DFT results

Crystal & Space group & System & Method & Remark & Result \\
\hline
NiSi$_{2}$ (nickel disilicide) & - & A-type step on the (111) surface, fluorite structure, unreconstructed, terrace ending in a whole Si-Ni-Si layer, one layer high, from the vicinal (223) surface with terraces 15.4 Å wide, lowest-energy edge termination in PBEsol at midway chemical potentials, whose least coordinated atom is Si with 5 neighbours, stoichiometric & DFT-PBEsol & the same calculation in r2SCAN+rVV10 missed its lab check & E$_{step}$ per period along the step 741 meV; step line energy 194.3 meV/Å \\
CoSi2 & - & open step along [11-2] on the (111) surface, fluorite structure, unreconstructed, terrace ending in a whole Si-Co-Si layer, one layer high, from the vicinal (132) surface with terraces 7.5 Å wide, second lowest-energy edge termination in PBEsol at midway chemical potentials, whose least coordinated atom is Si with 5 neighbours, stoichiometric & DFT-PBEsol & the same calculation in r2SCAN+rVV10 missed its lab check & E$_{step}$ per period along the step 1861 meV; step line energy 285.9 meV/Å \\
MoSi$_{2}$ (moly disilicide) & - & [1$\bar{1}$1]-oriented step edge on the (110) face, C11b structure, unreconstructed, one layer high, from the vicinal (4 3 -1) surface with terraces 13.7 Å wide, second lowest-energy edge termination in PBEsol at midway chemical potentials, whose least coordinated atom is Si with 5 neighbours, with 1 more Si atom per period than the crystal and its terraces would have & r2SCAN+rVV10 on rescaled PBEsol geometries & this method missed its lab check & step formation energy per period at chemical potentials midway between the elemental limits 859 meV; formation energy per unit length of step edge (chemical potentials centered between the pure-element bounds) 190.4 meV/Å; step energy per repeat unit under Mo-rich conditions (Δμ_Mo = 0 relative to elemental Mo) 1227 meV; step energy per repeat unit under Si-rich conditions (Δμ_Si = 0 relative to elemental Si) 492 meV \\
cubic Cu (copper) & Fm$\bar{3}$m, #225 & [010]-oriented step edge on the (100) face, unreconstructed, one layer high, from the vicinal (501) surface with terraces 8.9 Å wide & DFT-PBEsol & the same calculation in r2SCAN+rVV10 missed its lab check & E$_{step}$ per period along the step 314 meV; step line energy 87.9 meV/Å \\
cubic TiN (titanium(III) nitride) & Fm$\bar{3}$m, #225 & type-B close-packed step edge with a triangular microfacet on the N-terminated (111) face, unreconstructed, one layer high, from the vicinal (332) surface with terraces 13.8 Å wide, second lowest-energy edge termination in PBEsol at midway chemical potentials, whose least coordinated atom is N with 2 neighbours, with 0.33 more N atoms per period than the crystal and its terraces would have & LDA on rescaled PBEsol geometries & the same calculation in r2SCAN+rVV10 missed its lab check; may include a rearrangement that the flat terrace's cell can't make; the unreconstructed terrace may be unstable against steps & step formation energy per period at chemical potentials midway between the elemental limits 2350 meV; formation energy per unit length of step edge (chemical potentials centered between the pure-element bounds) 794.9 meV/Å; step energy per repeat unit under Ti-rich conditions (Δμ_Ti = 0 relative to elemental Ti) 3076 meV; step energy per repeat unit under N-rich conditions (Δμ_N = 0 relative to elemental N) 1624 meV \\
Al & Fm-3m & B step (close-packed, with a triangular microfacet) on the (111) surface, unreconstructed, one layer high, from the vicinal (553) surface with terraces 10.7 Å wide & DFT-PBEsol & the same calculation in r2SCAN+rVV10 missed its lab check & E$_{step}$ per period along the step 257 meV; step line energy 90.6 meV/Å \\
cubic Ir (iridium) & Fm$\bar{3}$m, #225 & non-close-packed step running along [11$\bar{2}$] on the (111) surface, unreconstructed, one layer high, from the vicinal (354) surface with terraces 10.8 Å wide & LDA on rescaled PBEsol geometries & the same calculation in r2SCAN+rVV10 missed its lab check & E$_{step}$ per period along the step 1456 meV; step line energy 310.8 meV/Å \\
cubic RuAl (ruthenium monoaluminide) & Pm$\bar{3}$m, #221 & ledge along [011] on the (100) surface terminated by the Al layer, unreconstructed, one layer high, from the vicinal (3 -1 1) surface with terraces 6.3 Å wide, third lowest-energy edge termination in PBEsol at midway chemical potentials, whose least coordinated atom is Al with 7 neighbours, with 1 fewer Al atom per period than the crystal and its terraces would have & RPBE on rescaled PBEsol geometries & the same calculation in r2SCAN+rVV10 missed its lab check & step formation energy per period at chemical potentials midway between the elemental limits 1997 meV; formation energy per unit length of step edge (chemical potentials centered between the pure-element bounds) 467.6 meV/Å; step energy per repeat unit under Ru-rich conditions (Δμ_Ru = 0 relative to elemental Ru) 1368 meV; step energy per repeat unit under Al-rich conditions (Δμ_Al = 0 relative to elemental Al) 2627 meV \\
cubic NiAl (nickel monoaluminide) & Pm$\bar{3}$m, #221 & ledge along [011] on the (100) surface terminated by the Al layer, unreconstructed, one layer high, from the vicinal (3 -1 1) surface with terraces 6.1 Å wide, second lowest-energy edge termination in PBEsol at midway chemical potentials, whose least coordinated atom is Al with 6 neighbours, stoichiometric & r2SCAN+rVV10 on rescaled PBEsol geometries & this method missed its lab check & E$_{step}$ per period along the step 500 meV; step line energy 123.7 meV/Å \\
hexagonal Ru (elemental ruthenium) & P6$_{3}$/mmc, #194 & ledge along [$\bar{1}$2$\bar{1}$0] characteristic of vicinal planes tilted towards (0001) from the (10$\bar{1}$1) face, unreconstructed, terrace ending in a close pair of planes, one layer high, from the vicinal (30-34) surface with terraces 15.6 Å wide, lowest-energy edge termination in PBEsol, whose least coordinated atom is Ru with 7 neighbours & r2SCAN+rVV10 on rescaled PBEsol geometries & this method missed its lab check; depends on the convention for the terraces' area, here their perpendicular projection & E$_{step}$ per period along the step 387 meV; step line energy 143.5 meV/Å \\
Mo & Im-3m & step along [001] on the (110) surface, unreconstructed, one layer high, from the vicinal (750) surface with terraces 13.3 Å wide & RPBE on rescaled PBEsol geometries & the same calculation in r2SCAN+rVV10 missed its lab check & E$_{step}$ per period along the step 595 meV; step line energy 187.5 meV/Å \\
WSi$_{2}$ (tungsten silicide) & - & [1$\bar{1}$0]-oriented step edge on the (110) face, C11b structure, unreconstructed, one layer high, from the vicinal (3 3 -2) surface with terraces 11.7 Å wide, second lowest-energy edge termination in PBEsol at midway chemical potentials, whose least coordinated atom is Si with 5 neighbours, stoichiometric & DFT-PBEsol & the same calculation in r2SCAN+rVV10 missed its lab check; the unreconstructed terrace may be unstable against steps & E$_{step}$ per period along the step 610 meV; step line energy 134.6 meV/Å \\
cubic Rh (elemental rhodium) & Fm$\bar{3}$m, #225 & [010]-oriented step edge on the (100) face, unreconstructed, one layer high, from the vicinal (501) surface with terraces 9.4 Å wide & r2SCAN+rVV10 on rescaled PBEsol geometries & this method missed its lab check & E$_{step}$ per period along the step 448 meV; step line energy 118.1 meV/Å \\
Al$_{3}$Sc (scandium trialuminide) & - & non-close-packed step running along [11$\bar{2}$] on the (111) surface, L12 structure, unreconstructed, one layer high, from the vicinal (132) surface with terraces 5.8 Å wide, lowest-energy edge termination in PBEsol at midway chemical potentials, whose least coordinated atom is Sc with 6 neighbours, with 0.33 more Sc atoms per period than the crystal and its terraces would have & r2SCAN+rVV10 on rescaled PBEsol geometries & this method missed its lab check & step formation energy per period at chemical potentials midway between the elemental limits 1316 meV; formation energy per unit length of step edge (chemical potentials centered between the pure-element bounds) 131.7 meV/Å; step energy per repeat unit under Al-rich conditions (Δμ_Al = 0 relative to elemental Al) 1642 meV; step energy per repeat unit under Sc-rich conditions (Δμ_Sc = 0 relative to elemental Sc) 991 meV \\
cubic Ta (elemental tantalum) & Im$\bar{3}$m, #229 & [1$\bar{1}$0]-oriented step edge on the (110) face, unreconstructed, one layer high, from the vicinal (5 5 -2) surface with terraces 8.2 Å wide & DFT-PBEsol & the same calculation in r2SCAN+rVV10 missed its lab check & E$_{step}$ per period along the step 920 meV; step line energy 198.2 meV/Å \\